First-principles data

formula, space group, system, theory, remark, result
monoclinic C₆H₈CdN₁₀O₄, No. 15, "(110) surface, H termination above N, from the bulk band edges", HSE06 hybrid DFT, -, electron affinity (EA) 2.0 eV
LaAlH6, R-3m, "(11-20) surface, ending in 2 H over LaAlH2", r2SCAN meta-GGA, -, "surface relaxation Δz of the outer H atoms (relative to the slab center, outward positive) 0.01 Å"
cubic intermetallic CaPb₃, No. 221, "(110) surface, CaPb termination above 2 Pb", r2SCAN meta-GGA, -, work function 3.1 eV
hexagonal intermetallic CaCuBi, No. 194, "neutral vacant bismuth site (Va_{Bi}), Bi-rich regime", r2SCAN+rVV10, -, defect formation enthalpy ΔHf 3.5 eV
wurtzite-derived Mg₂PN₃, -, "carbon atom occupying a nitrogen lattice site (C_{N}), position 4a, x/a = 0, y/b = 0.39, z/c = 0.12", HSE06 hybrid DFT, -, (-/0) defect level above the top of the valence band 1.52 eV; (-/0) defect level below the bottom of the conduction band 3.54 eV
cubic silver niobium sulfide (Ag₃NbS₄), No. 215, "nickel atom occupying a niobium lattice site (Ni_{Nb}), under the most favorable growth conditions for the defect", r2SCAN+rVV10 with HSE06 band edges, further charges may be stable, defect formation energy of the +1 charge state for EF at the valence band edge 2.45 eV; defect formation energy of the 0 charge state for EF at the valence band edge 2.63 eV; defect formation energy of the -1 charge state for EF at the valence band edge 3.65 eV; defect formation energy of the -2 charge state for EF at the valence band edge 5.56 eV; defect formation energy of the -3 charge state for EF at the valence band edge 8.17 eV
KTaS5, P21/c, "P on S's site, site 4e at 0.45 0.08 0.05", r2SCAN with HSE06 band edges, -, ZPL energy for electron capture by the 0 charge state 1.42 eV; E_rel (e⁻ capture at q = 0) 0.69 eV; mean energy of the phonons coupled to electron capture by a center of charge 0 22 meV; lower-bound estimate of the Huang–Rhys parameter S for electron trapping in charge state 0 31.9; classical ΔEb for nonradiative electron capture at charge 0 0.19 eV; emission maximum assuming radiative electron capture by a center of charge 0 0.73 eV
tetragonal ordered Mg₀.₇₅Zn₀.₂₅O, No. 123, "lithium atom occupying a magnesium lattice site (Li_{Mg}), Wyckoff site 2h, x = 0.5, y = 0.5, z = 0.25", r2SCAN with HSE06 band edges, further charges may be stable, unpaired electron count at charge 0 1; unpaired electron count at charge -1 0.00